First-principles data

| Compound | Symmetry | Case | Method | Remark | Result |
|---|---|---|---|---|---|
| low-cristobalite SiO2 (101) facet terminated by single silanols at 4.9/nm² | - | C atom (bonded to H, O and 2 C) of intact adsorbed InMe2(OiPr), adsorbate coverage of 0.61 per nm² | r²SCAN+rVV10 | at best metastable, as a reacted form is lower | bond length C-H 1.10 Å; bond length C-O 1.44 Å; bond length C-C 1.52 Å; height above the adsorbate-free surface's top heavy atom 2.5 Å |
| monoclinic HfO2 | P21/c | Y on the Hf site paired with a Li interstitial defect, charge -1, spin 1/2, about C1 symmetry, nucleus: Hf with 7 O at 2.04 to 2.26 Å, 3.64 Å from the atom with the most spin | DD-PBE0 on HSE06 geometries | this charge is never the stable one | net spin on the atom (in its Voronoi cell) 0.008 electrons |
| Al(CH3CH(CH2)CH3) adsorbed on Al/Ru-terminated RuAl(110) | - | - | RPBE//rev-vdW-DF2 | the same calculation in rev-vdW-DF2 missed its lab check | formation energy (against Al(s), CH4(g) and H2(g)) 1.97 eV |
| bimolecular gas-phase exchange GeH4 + AlI3 → GeH3I + AlHI2 | - | - | transition-state theory with Eckart tunneling on ωB97M-V//ωB97X-D3(BJ) | not checked against measurements | log10 of the rate constant in cm³ molecule⁻¹ s⁻¹ (100 °C, high-pressure limit) -25.6; log10 of the rate constant in cm³ molecule⁻¹ s⁻¹ (200 °C, high-pressure limit) -23.0; log10 of the rate constant in cm³ molecule⁻¹ s⁻¹ (300 °C, high-pressure limit) -21.2; log10 of the rate constant in cm³ molecule⁻¹ s⁻¹ (400 °C, high-pressure limit) -20.0 |